{"formula": "fcc copper", "xc": "r²SCAN", "density of states within about 0.2 eV of the Fermi energy [states/eV per atom]": 0.286, "mean carrier speed at the Fermi energy [10⁵ m/s]": 11.38}
{"formula": "NbReSi4", "sg": "C2/m", "case": "(100) surface, 11.9 Å film", "xc": "PBE", "density of states within about 0.2 eV of the Fermi energy [states/eV per atom]": 0.480}
{"formula": "cubic CuHf", "sg": "Pm-3m, #221", "case": "(110) facet, slab thickness = 6.8 Å", "xc": "PBE", "density of states within about 0.2 eV of the Fermi energy [states/eV per atom]": 1.355}
{"formula": "NiH", "sg": "Fm-3m", "case": "(001) surface, 5.5 Å film", "xc": "LDA", "remark": "doubtful", "density of states within about 0.2 eV of the Fermi energy [states/eV per atom]": 0.577}